Calculated properties

Sr3Al2Sn4 (C2/m) by GGA-PBEsol (remark: without LO-TO splitting) -> highest phonon wavenumber at q = 0 (without LO–TO splitting) 257 cm-1